crystal	symmetry	case	method	remark	result	lab value
Cs2LiRhCl6	P-3m1	substitutional bromine on the chlorine site, 1 in 18	HSE06 hybrid DFT	-	lattice constant a 7.332 Å; lattice constant c 6.157 Å; mean distance from the doped site to its 2 nearest neighbours 2.603 Å; change in volume per atom 1.009 %	-
Al3GaS4I4	Cm	-	r2SCAN+D3(BJ)	-	volume 29.7 Å³/atom	-
InGa7P8	Amm2	-	HSE06 hybrid DFT	-	calculated widest gap near the Fermi level 2.232 eV; calculated gap between filled and empty levels 2.232 eV	-
YPd2Si	P63/mmc	(10-10) surface, 11.0 Å film	HSE06 hybrid DFT	-	work function 3.41 eV	-
Sc2Pd2Sn	P4/mbm	-	GGA-PBEsol	-	volume 18.5 Å³/atom	-
Ti4MoC4N	R-3m	substitutional sulfur on the nitrogen site, 1 in 4	HSE06 hybrid DFT	-	substitution energy 2.58 eV	-
TaTi3C4	Cmmm	neutral C interstitial, 32-atom cell	r2SCAN meta-GGA	doubtful: the result may have an error that comes from the set-up or the analysis	largest shift of a host atom 1.586 Å	-
NbW2Mo3(100) surface	Cmmm	9.0 Å film	r2SCAN+SOC	-	surface energy 3.07 J/m2	-
Cd3ZnS4	R3m	(11-20) surface, 4.0 Å film	HSE06 hybrid DFT	-	ionization energy 6.66 eV	-
MgSc3Zn	-	(010)-oriented slab, about 10 Å thick ({001} on the underlying tetragonal axes)	r2SCAN meta-GGA	-	density of states within about 0.2 eV of the Fermi level 1.125 states/eV per atom	-
Rh4Ni3Ge(100) surface	I4/mmm	5.7 Å film	HSE03	-	density of states within about 0.2 eV of the Fermi level 0.452 states/eV per atom; spin polarisation near the Fermi level -34.56 %; largest spin moment on one atom 1.334 μB	-
InSbSe4	P2/m	substitutional bromine on the selenium site (next to 2 In, 1 Sb and 1 Se), 1 in 16	SCAN+rVV10	doubtful: it relaxed to a cell whose proportions differ from the given one's by over 8%	substitution energy -1.67 eV	-
CsUAgSe3(110) surface	Cmcm	4.0 Å film	r2SCAN meta-GGA	-	ionization energy 4.31 eV	-
Al2AsSb(010) surface	R-3m	9.5 Å film	PET-OMat-S (machine-learned potential)	-	surface energy 0.56 J/m2	-
Nb10PtAu	P-1	-	GGA-PBEsol	-	formation energy -0.15 eV/atom	-
KNaCu2Te2	P-3m1	(11-20) surface, 6.6 Å film	SCAN+rVV10	-	electron affinity 2.67 eV	-
Mg2Pb5S4Se3	Cm	substitutional phosphorus on the selenium site (site 2 of 3), 1 in 9	MACE-MPA-0 (machine-learned potential)	-	substitution energy 1.69 eV	-
Ga3Al2P4Sb(010) surface	Cm	7.9 Å film	MS1	-	ionization energy 5.49 eV	-
Ca4NiO6	R-3c	Sc substituting for Ca (8-fold site), 12.5% Sc	HISS	-	calculated gap between filled and empty levels 2.743 eV; net spin moment of the cell 1 μB; largest spin moment on one atom 0.907 μB	-
CdHg5SeTe5	P1	Cl substituting for Te (site 1 of 5), 1 in 10	r2SCAN+D4	doubtful: it includes the strain energy of another functional's geometry	substitution energy -0.37 eV	-
PdIn	Pm-3m	substitutional silicon on the indium site, 1 in 16	r2SCAN meta-GGA	doubtful	substitution energy 0.86 eV	-
CaCu7O12	Im-3	neutral missing copper atom (6-fold site), 40-atom cell, from the pure elements	GGA-PBEsol	-	formation energy 4.11 eV	-
sodium hexafluorotitanate	P-31m	neutral sodium self-interstitial, 27-atom cell, from the pure elements	DFT-LDA	doubtful: it includes the strain energy of another functional's geometry	formation energy -1.21 eV	-
wurtzite aluminum nitride	-	substitutional bromine on the nitrogen site, 1 in 36	r2SCAN meta-GGA	-	calculated widest gap near the Fermi level 4.330 eV; calculated gap between filled and empty levels 0.024 eV	undoped AlN (wurtzite, P63mc): band gap = 6.2 eV (300 K, direct)